| Compound | Space group | Method | Result |
|---|---|---|---|
| Ni8Al2Sn | C2/m, no. 12 | r2SCAN | shortest Ni–Ni bond length 2.39 Å; closest Ni–Al contact distance 2.42 Å; closest Ni–Sn contact distance 2.53 Å |
| PdSnF6 | R-3, no. 148 | r2SCAN shifted to the HSE06 gap | long-wavelength limit of the optical refractive index n∞ 1.56; electronic dielectric constant 2.42; 589 nm refractive index 1.57; long-wavelength refractive-index anisotropy 0.021; birefringence value (Δn) at λ = 589 nm 0.025; reciprocal dispersive power 42 |